Simulation summary

We ran PET-OMAD-S (machine-learned potential) on the point defect B$_\text{Se}$ in cubic NiSe$_2$ (Pa-3) (substituted fraction x = 1/16) and found that its substitution energy is 2.0 eV.

When the point defect Sb$_\text{Ge}$ (site 3 of 3) in monoclinic ordered Sn$_{0.5}$Si$_2$Ge$_{1.5}$C (Cm) (substituted fraction x = 1/9) is calculated with LDA (remark: doubtful: it includes the strain energy of another functional's geometry), the substitution energy is 1.0 eV.

We ran r2SCAN+rVV10 on the point defect Pb$_\text{Ca}$ in orthorhombic Ca$_2$BiNbO$_6$ (Amm2) (substituted fraction x = 1/8) (remark: doubtful: it includes the strain energy of another functional's geometry) and found that its substitution energy is 4.1 eV.

When Ba substituting for Cs in Cs2SeBr6 (Fm-3m) (1 in 8) is calculated with r2SCAN (remark: doubtful), the substitution energy is -1.7 eV.

We ran r2SCAN+D3(BJ) on the point defect As$_\text{Se}$ (site 3 of 3) in trigonal ordered TaS$_{0.5}$Se$_{1.5}$ (P3m1) (substituted fraction x = 1/12) and found that its substitution energy is 1.7 eV.

We ran SevenNet-0+D3(BJ) (machine-learned potential) on the point defect F$_\text{O}$ in cubic Y$_4$ZnP$_4$O (P-43m) (substituted fraction x = 1/4) and found that its substitution energy is -0.1 eV.

When the point defect Ti$_\text{V}$ in sulvanite Cu$_3$VS$_4$ (P-43m) (substituted fraction x = 1/4) is calculated with PBE, the substitution energy is -0.4 eV.

We ran LDA on the point defect Al$_\text{Ti}$ in trigonal TiSnSe$_4$ (P-3m1) ((0001)-oriented, in-plane biaxial strain of +1%, 1 of 4 sites doped) (remark: doubtful: it includes the strain energy of another functional's geometry) and found that its substitution energy is 1.5 eV.

We ran PBEsol on the point defect Bi$_\text{Hg}$ (site 1 of 2) in orthorhombic ordered Cd$_{0.2}$Hg$_{0.8}$Te (F222) (substituted fraction x = 1/12) and found that its substitution energy is 1.2 eV.

When P substituting for C in HfZr2CN2 (P-3m1) (1 in 4) is calculated with PBE (remark: doubtful: it includes the strain energy of another functional's geometry), the substitution energy is 1.3 eV.

We ran PBEsol on As substituting for Te in wurtzite ZnTe (P63mc) (1 in 18) and found that its substitution energy is 1.1 eV.

We ran WC on the point defect Sb$_\text{Ge}$ in rhombohedral ordered Si$_{0.5}$Ge$_{0.5}$ (R-3m) (substituted fraction x = 1/14) (remark: doubtful: it includes the strain energy of another functional's geometry) and found that its substitution energy is 0.9 eV.

We ran PET-OMat-S+D3(BJ) (machine-learned potential) on the point defect In$_\text{Ge}$ (site 6 of 8) in triclinic SiGe$_2$N$_4$ (P1) (substituted fraction x = 1/8) and found that its substitution energy is 2.6 eV.

When the point defect Si$_\text{Al}$ in tetragonal PtCuAl$_4$ (I422) (substituted fraction x = 1/16) is calculated with PBEsol, the substitution energy is 0.3 eV.

We ran SevenNet-0 (machine-learned potential) on the point defect N$_\text{O}$ (site 1 of 2) in byströmite (MgSb$_2$O$_6$) (substituted fraction x = 1/24) and found that its substitution energy is 4.7 eV.

We ran PBE on the point defect I$_\text{Se}$ (next to 2 Cd and 2 Hg) in orthorhombic ordered Cd$_{0.75}$Hg$_{0.25}$S$_{0.5}$Se$_{0.5}$ (Pmm2) (substituted fraction x = 1/8) (remark: doubtful) and found that its substitution energy is 0.5 eV.

When the point defect Se$_\text{S}$ in tetragonal ZrSiS (P4/nmm) (substituted fraction x = 1/8) is calculated with PBEsol, the substitution energy is 0.6 eV.

When the point defect Pb$_\text{Al}$ in trigonal AlBN$_2$ (P3m1) (substituted fraction x = 1/9) is calculated with MACE-MPA-0 (machine-learned potential), the substitution energy is 7.5 eV.

When Au substituting for Be in BeTeO4 (I-4) (1 in 5) is calculated with MACE-MPA-0 (machine-learned potential), the substitution energy is 6.1 eV.

We ran PBEsol on the point defect Sn$_\text{In}$ (site 2 of 6) in trigonal In$_6$N$_5$P (P3m1) (substituted fraction x = 1/24) (remark: doubtful) and found that its substitution energy is 0.4 eV.

When the point defect Si$_\text{In}$ (site 1 of 2) in monoclinic ordered In$_{0.4}$Ga$_{0.6}$As (Cm) (substituted fraction x = 1/6) is calculated with vdW-DF-C09 (remark: doubtful: it includes the strain energy of another functional's geometry), the substitution energy is 0.6 eV.

When the point defect Ge$_\text{In}$ in rhombohedral ordered Sc$_{0.4}$In$_{0.2}$Al$_{0.4}$N (R3m) (substituted fraction x = 1/4) is calculated with PBEsol, the substitution energy is 0.2 eV.

When the point defect As$_\text{Se}$ in sudovikovite (PtSe$_2$) ((0001)-oriented, in-plane biaxial strain of +1.6%, 1 of 18 sites doped) is calculated with LDA (remark: doubtful: it includes the strain energy of another functional's geometry), the substitution energy is 0.1 eV.

We ran PBEsol on the point defect P$_\text{C}$ in B1 HfC (substituted fraction x = 1/16) (remark: doubtful) and found that its substitution energy is 0.5 eV.

When the point defect Mg$_\text{Ga}$ in tetragonal ordered In$_{0.5}$Ga$_{0.25}$Al$_{0.25}$Sb (P-4m2) (substituted fraction x = 1/4) is calculated with TPSS (remark: doubtful: it includes the strain energy of another functional's geometry), the substitution energy is 0.0 eV.

When the point defect Ge$_\text{Si}$ in cubic MnCoAlSi (F-43m) (substituted fraction x = 1/8) is calculated with PBEsol, the substitution energy is 1.0 eV.

We ran PBE+D3(BJ) on Se substituting for I in AgO4I (I-42m) (1 in 4) and found that its substitution energy is -1.1 eV.

When the point defect Nb$_\text{Mo}$ in hexagonal MoRu (P-6m2) (substituted fraction x = 1/18) is calculated with r2SCAN+rVV10, the substitution energy is -0.1 eV.

When the point defect Se$_\text{S}$ (site 3 of 4) in triclinic MoReS$_4$ (P-1) (substituted fraction x = 1/16) is calculated with LDA (remark: doubtful: it includes the strain energy of another functional's geometry), the substitution energy is 0.7 eV.

When the point defect Zn$_\text{As}$ in rhombohedral Au$_3$AsS$_3$ (R3c) (substituted fraction x = 1/4) is calculated with PBE (remark: doubtful: it includes the strain energy of another functional's geometry), the substitution energy is 0.4 eV.

When the point defect Ga$_\text{Pb}$ in tetragonal SnPbS$_2$ (P4/mmm) (substituted fraction x = 1/8) is calculated with r2SCAN (remark: doubtful), the substitution energy is 1.0 eV.

We ran rVV10 on the point defect Al$_\text{Ge}$ (site 2 of 3) in monoclinic Ge$_3$Bi$_2$Te$_6$ (Cm) (substituted fraction x = 1/9) and found that its substitution energy is -0.2 eV.